| compound | system | functional | energy of mixing from SnPt2S2Se4 and SnPt2S2Te4 as such sheets [meV/atom] |
|---|---|---|---|
| Pt2S2SeSnTe3 | atomically thin sheet | LDA | 3.119 |